{"compound": "vacant O site near the boundary between non-crystalline HfO2 and non-crystalline InGaZnO4", "system": "2.6 Å into the amorphous InGaZnO4 from interface 2, total charge 0, reaction: the O vacancy + H2 → 2 H on its cations", "method": "hybrid DFT (HSE06)", "remark": "one path at one site in one model; not checked against measurements", "energy of the initial state with respect to the neutral site plus free H2 [eV]": 0.74, "apparent reaction barrier measured from the isolated neutral site and gaseous H2 [eV]": 1.32, "EFS relative to neutral site + H2(g) [eV]": 0.19}
{"compound": "HfZrO4", "space_group": "Cmmm", "system": "Br on O's site, on the 4g site with 1 Hf + 2 Zr neighbours at a mean 2.10 Å", "method": "hybrid DFT (HSE06)", "remark": "a lower state may be missing; a charge may not be stable; the host's gap may be too narrow; this method missed its lab check", "(0/+) level relative to the valence band maximum [eV]": 4.97, "(0/+) level's depth below the conduction band minimum [eV]": 0.35, "(−/0) level relative to the valence band maximum [eV]": 5.00, "(−/0) level's depth below the conduction band minimum [eV]": 0.31}
{"compound": "non-crystalline In-Ga oxide of metal composition In:Ga = 1:2", "system": "In atom (bonded to 5 O; 3.88 Å from the defect) at an O vacancy (charge +2; the missing O was bonded to 1 In and 2 Ga; nearest metals Ga at 1.8 Å, Ga at 2.2 Å, In at 2.7 Å, Ga at 3.5 Å and Ga at 3.5 Å)", "method": "LAK on r2SCAN geometries", "remark": "such values missed their lab check, which had only other elements; a learned potential made the glass; includes a lasting rearrangement of the glass", "¹¹⁵In NQCC (C_Q) [MHz]": -214}
{"compound": "Ru", "space_group": "P63/mmc", "system": "under a constant hydrostatic tension of 2 GPa, in tension along [0001], other stresses relaxed, stress and strain counted from the hydrostatic state", "method": "DFT (r2SCAN)", "remark": "past the first instability in r2SCAN", "min. Ru-Ru distance at max. stress (neighbors defined at zero strain) [Å]": 2.63, "length of the longest original Ru–Ru bond at the stress maximum [Å]": 2.93}
{"compound": "H-terminated Si(100)-(2×1) (one H per dimer atom)", "system": "band of the bend of SiH bonded to three Si (2 modes per cell) at the reacting site before the step Si-H* + Hf(NEtMe)4 → Si-NEtMe* + HfH(NEtMe)3, 1.2 nm² supercell", "method": "DFT (PBEsol)", "remark": "not checked against measurements; rough, from few k-points", "in-plane infrared intensity Ix + Iy per cell [km/mol]": 580}
{"compound": "exchange reaction NbI5(g) + AlH(CH3)2(g) → NbHI4(g) + Al(CH3)2I(g)", "method": "ωB97X-D3(BJ)", "r(Nb–I) of the reacting bond in the first reactant [Å]": 2.60, "Mayer bond order of the first reactant's reacting niobium–iodine bond": 1.27, "Nb partial charge in the first reactant (Hirshfeld scheme) [e]": 0.46, "Al–H bond length (reacting bond, second reactant) [Å]": 1.59, "MBO of the reacting Al–H bond in reactant 2": 0.94, "Hirshfeld charge of the aluminum atom in the second reactant [e]": 0.55}
{"compound": "step NH3* + Cl* → NH2* + HCl* on Mo(110) with a preadsorbed Cl coverage of 8.9 nm⁻²", "system": "1.12 nm² surface supercell", "method": "harmonic transition-state theory on RPBE//rev-vdW-DF2", "remark": "the barrier may be too high, as the path starts above the reactants' lowest state; the layer rearranges into a higher form than its reference, and a lower one may exist", "300 °C reverse rate constant per site at unit coverages, log10(k/s⁻¹)": 5.0}
{"compound": "4H-silicon carbide", "space_group": "P63mc, No. 186", "system": "defect pair of interstitial hydrogen and interstitial carbon, 4H polytype, charge 0, Cs symmetry, local vibrational mode: the highest of 7, mainly a stretch of C-H", "method": "DFT (r2SCAN)", "anharmonic fundamental wavenumber without mode coupling [cm-1]": 2759, "anharmonic wavenumber of the first overtone [cm-1]": 5358, "anharmonic fundamental frequency with H replaced by D [cm-1]": 2050, "ν(H)/ν(D) (anharmonic)": 1.346, "(ν_anh − ν_harm)/ν_harm [%]": -5.5}
{"compound": "Si-terminated C49-TiSi2(021) slab (cell edges a < c < b) with adsorbed SiH3Br", "method": "rev-vdW-DF2", "remark": "this method missed its lab check on binding energies; some starts fell apart, so it may be short-lived", "Gibbs adsorption energy within the harmonic approximation at 200 °C and 10 Pa [eV]": 0.85, "Gibbs adsorption energy within the harmonic approximation at 300 °C and 10 Pa [eV]": 1.09, "Gibbs adsorption energy within the harmonic approximation at 400 °C and 10 Pa [eV]": 1.33}
{"compound": "gaseous MoCl(NMe2)", "system": "name: chloro(dimethylamido)molybdenum", "method": "binary-encounter-Bethe (BEB) theory on Hartree-Fock orbitals with an ωB97M-V threshold", "remark": "not checked against measurements; Hartree-Fock's electronic state may differ from DFT's", "electron-impact TICS at 50 eV [Å²]": 15.0, "electron-impact TICS at 70 eV [Å²]": 15.8, "electron-impact TICS at 100 eV [Å²]": 15.3, "electron-impact TICS at 200 eV [Å²]": 12.1, "electron-impact TICS at 500 eV [Å²]": 7.13, "electron-impact TICS at 1000 eV [Å²]": 4.32}
{"compound": "beta-silicon nitride", "system": "defect pair of interstitial hydrogen and a carbon-for-nitrogen substitution, charge -1, spin 1/2, on the N site with 3 Si at a mean 1.74 Å, about Cs symmetry, nucleus: N with 3 Si at 1.70 to 1.73 Å, 1.73 Å from the atom with the most spin", "method": "hybrid DFT (HSE06)", "remark": "this charge is never the stable one", "smallest-magnitude principal value of the ¹⁴N hyperfine tensor [MHz]": 54.7, "¹⁴N HFC principal value Aii (second largest in magnitude) [MHz]": 55.1, "A(¹⁴N) principal value (largest in magnitude) [MHz]": 61.6, "core-polarization contribution to the ¹⁴N isotropic hyperfine coupling constant [MHz]": -0.88}
{"compound": "the first transition state in the aqueous cleavage of the Ta-O bond of TaO(OH)2-OTaO(OH)2 (a cluster model of Ta2O5) by two HF", "system": "3 further explicit waters, etchant at 1 mol/L, its parts already together, a path on which the metal first binds the new group; at this point: Ta-F forms and H transfer", "method": "B3LYP-D4/C-PCM", "length of the Ta–O bond to the leaving group [Å]": 1.928, "imag. freq. (abs. value) [cm-1]": 105, "tantalum–fluorine separation along the forming bond [Å]": 3.208, "angle between the forming bond and the leaving-group bond [deg]": 74}
{"compound": "hydroxyl-covered hexagonal La2O3(0001) bearing 10.0 OH groups per square nanometer", "system": "N atom (in C4H12HfN2; bonded to 2 C and Hf; one of 2 alike) of the adsorbed product of the step O-H* + O-Hf(NMe2)3* → (O)2Hf(NMe2)2* + HNMe2 (earlier: Hf(NMe2)4 binds at O-H and loses NMe2 as HNMe2), surface coverage 0.83 nm⁻²", "method": "r2SCAN ΔSCF on r2SCAN+rVV10 geometries", "remark": "its lab check passed, but had no case like this; one of several forms of this termination; the surface is metastable, as it has a lower form; the product may have lower forms; a little less sure, as it converged slowly", "N 1s core ionization energy (relative to the vacuum level of the surface with no adsorbate, calibrated using one experimental peak) [eV]": 400.96}
{"compound": "dissociation of MgHCl into MgH and Cl in the gas phase", "method": "r2SCAN-D4//ωB97X-D3(BJ)", "remark": "not checked against measurements", "dissociation energy at 0 K [eV]": 4.82}
{"compound": "freestanding anatase (I41/amd) TiO2 (101) slab with 4 cation layers", "system": "2×1 slab, coverage of 2 H2O per 39 Å² on each face", "method": "one-shot HSE06 on r2SCAN+rVV10 orbitals and geometries", "remark": "not checked against measurements; sensitive to the arrangement of H; one-shot gaps come out too wide in this compound; the k-mesh can miss a band edge", "χ (mean of both faces) [eV]": 3.09, "calculated energy gap (counting any surface states) [eV]": 4.18}
{"compound": "aqueous [Mn(NH3)2(H2O)4]³⁺ ion", "system": "octahedral coordination, spin multiplicity 5", "method": "B3LYP-D4/C-PCM with no outer waters", "r(O–H) for the most positive H [Å]": 0.975, "zero-point vibrational energy (ZPVE) [kJ/mol]": 465.9, "coordination number of Mn": 6}